DFT results

compound  system  functional  remark  transition level below conduction band (+1/-1) [eV]
F on O's site in amorphous InGaZnO4 (cooled at 270 K/ps)  at an O site originally bonded to Zn at 1.93 Å, In at 2.06 Å, In at 2.13 Å  HISS  a learned potential made the glass; not checked against measurements; one site in one model  -0.89